YInS3 (R3c)
functional: GGA-PBEsol
bulk elastic modulus: 74 GPa